DFT results

Ru6Zn2Si3Ge (I4mm) by r²SCAN => mass density 9.585 g cm⁻³, average nearest-neighbor distance 2.506 Å, lattice constant a 4.154 Å, length of lattice vector c 17.95 Å, mean nearest-neighbour (NN) distance of silicon for a coordination number of 8 2.516 Å, mean nearest-neighbour (NN) distance of germanium for a coordination number of 8 2.530 Å
Sc2RuPd (P4/mmm) by r²SCAN => mass density 7.272 g cm⁻³, average nearest-neighbor distance 2.783 Å, lattice constant a 3.254 Å, length of lattice vector c 6.416 Å, average Pd-site bond length (8 nearest neighbors) 2.850 Å